Calculated properties

compound	case	functional	result
gaseous [Zn(NEt2)2]2	-	PBE0-D3(BJ)	shortest Zn-N distance (centre to ligand) 1.834 Å; longest Zn-N distance (centre to ligand) 2.057 Å; intrinsic atomic orbital charge on the central Zn 1.37 e; Bader charge on the central Zn 1.10 e; distance between the two central atoms 2.781 Å
gaseous Zn(NH2)(NMe2)	-	PBE0-D3(BJ)	shortest Zn-N distance (centre to ligand) 1.791 Å; longest Zn-N distance (centre to ligand) 1.797 Å; intrinsic atomic orbital charge on the central Zn 1.34 e; Bader charge on the central Zn 1.06 e
gaseous Zn(NEtMe)2⁺	doublet, cation of: bis(ethylmethylamido)zinc	ωB97X-D3(BJ)	shortest Zn-N distance (center to ligand) 1.779 Å; longest Zn-N distance (center to ligand) 1.891 Å; N-Zn-N angle 180 degrees